Computed values

## TiSi3C4 in Amm2, V substituting for Ti, 1 in 6
HSE results
theoretical gap between filled and empty levels: 1.364 eV
net spin moment of the cell: 1 μB
largest spin moment on one atom: 0.848 μB

## MoNi3 in Pm-3n, neutral Mo vacancy, 32-atom cell
HSE results
theoretical gap between filled and empty levels: 0.000 eV

## hexagonal CaP in P-62m, Te substituting for P (site 1 of 2), 1 out of 18
r²SCAN results
theoretical gap between filled and empty levels: 0.000 eV

## La2Si2O7 in P1, F substituting for O (site 11 of 14), 1 in 28
AM05 results
theoretical gap between filled and empty levels: 0.000 eV